First-principles data

r2SCAN+rVV10 gives the reaction 1/2 H2(g) → H(surface) on Si(111), with one H on each top Si atom, after adsorbing 1.7 H per nm² (1.15 nm² cell) (remark: this method missed its lab check on metals; a rebuilt layer, which a real surface needn't reach) an average reaction energy from zero to this coverage of 0.29 eV.
r2SCAN+rVV10 gives the reaction 1/2 O2(g) → O(surface) on O-covered Cu(100) at a coverage of 11.8 O atoms/nm², starting from the clean surface (1.01 nm² supercell) (remark: this method missed its lab check; a rebuilt layer, which a real surface needn't reach) an average reaction energy from zero to this coverage of -1.73 eV and an incremental reaction energy, averaged from 7.9 per nm² up to this coverage of -1.06 eV.